Calculated properties

Crystal, Space group, Case, Theory, Remark, Result, experiment
GaMg2Tl, "F-43m, No. 216", -, PET-MAD-S 1.6 (machine-learned potential), -, volume 22.8 Å3/atom, -
AuCu3-type In3Y, -, -, r2SCAN meta-GGA, doubtful, average band velocity magnitude at E_F 6.780 10⁵ m/s, -
Co5Pd, "R32, No. 155", uniaxial strain ∥ [1-100]: -1%, DFT (PBEsol), -, volume 11.1 Å3/atom, -
GaIrTh, "P-62m, No. 189", -, MACE-MPA-0 (machine-learned potential), -, E_form -0.93 eV per atom, -
Cs2AuBiBr6, P4/mmm, at 2 GPa, DFT (PBEsol), -, calculated electronic band gap 0.00 eV, -
Ag6Co5Ni, "P3m1, No. 156", -, DFT (PBE), -, E_form 0.29 eV per atom, -
ordered MgGe0.5Si0.5O3, "R3, No. 146", under biaxial strain of +2% in the (0001) plane, rigid-ion Morse (force field), -, total energy per atom referenced to zero strain 11.28 meV atom⁻¹; avg. in-plane stress (+ = tension) 9.119 GPa, -
rock-salt barium selenide, "Fm-3m, No. 225", "uniaxial strain ∥ [111]: +3.6%, transverse dimensions constant", DFT (PBEsol), -, m_e* 0.41 mₑ, -
BiInNiZn, "P3m1, No. 156", -, SCAN, -, "near-Fermi-level density of states (DOS, window half-width ≈ 0.2 eV) 0.373 states/eV per atom; average band velocity magnitude at E_F 8.219 10⁵ m/s", -
rock-salt silicon carbide, "Fm-3m, No. 225", -, DFT (PBE), -, calculated density 3.996 g/cm^3; average distance from each atom to its closest neighbor 2.027 Å; cell parameter a 4.054 Å; shortest interatomic distance involving Si 2.027 Å, "SiC (alpha, P63mc): density 3.15 g/cm³ (single crystal, whisker, from specific gravity)"
RbK2Mn2F7, I4/mmm, +0.5% biaxial strain in the (001) plane, MACE-MPA-0 (machine-learned potential), not the ground state, volume 17.2 Å3/atom, -
GeO6Si2, "C222, No. 21", under biaxial strain of -0.75% in the (001) plane, rigid-ion Morse (force field), -, volume 14.8 Å3/atom, -
HfSn3S8, R-3m, -0.5% uniaxial strain along [1-100], DFT (PBE), -, total energy per atom referenced to zero strain 0.140 meV atom⁻¹; uniaxial stress σ (positive in tension) -0.310 GPa, -
Li2NaSb, "Fm-3m, No. 225", -, PBE+D4, without LO-TO splitting, highest optical phonon frequency at Γ 299 1/cm, -
Si4Ta2TiV, "P2/m, No. 10", -, DFT (PBEsol), -, mean Si-site bond distance (CN = 6) 2.514 Å, -
mercury, "R-3m, No. 166", -, DFT (PBE), -, "near-Fermi-level density of states (DOS, window half-width ≈ 0.2 eV) 0.260 states/eV per atom; average band velocity magnitude at E_F 10.61 10⁵ m/s; elastic tensor component C11 14.53 GPa; elastic tensor component C12 9.25 GPa; elastic tensor component C13 11.50 GPa; elastic tensor component C33 9.55 GPa", -